{"formula": "BeTe (beryllium telluride)", "sg": "F-43m, cubic", "case": "at 600 K", "xc": "r2SCAN", "third- to second-order force ratio F_3/F_2 in percent at classical thermal displacements": 24, "percentage contribution of four-phonon processes to the scattering of heat-carrying phonons": 26, "wave-like tunneling share of κ_L in percent": 0.00}
{"formula": "Rh2MoO6", "sg": "P42/mnm, tetragonal", "case": "conduction electrons", "xc": "r2SCAN + SOC", "remark": "The undoped crystal's own electrons and holes change the coefficient by 10 μV/K or more up to 10²¹ per cm³ at 300 K, up to 10²¹ at 600 K and up to 10²¹ at 900 K, and the second set's often at heavier doping and lower temperature too. Those values, of which some even have their sign reversed, hang on the overlap, and on giving electrons and holes the same relaxation time. r2SCAN can close a real gap. HSE06 gives these bands a gap of 0.63 eV", "thermoelectric power (TEP) at 300 K with doping of 1e+18 per cubic centimetre [uV/K]": 29, "thermoelectric power (TEP) at 300 K with doping of 1e+19 per cubic centimetre [uV/K]": 28, "thermoelectric power (TEP) at 300 K with doping of 1e+20 per cubic centimetre [uV/K]": 26, "thermoelectric power (TEP) at 300 K with doping of 1e+21 per cubic centimetre [uV/K]": -21}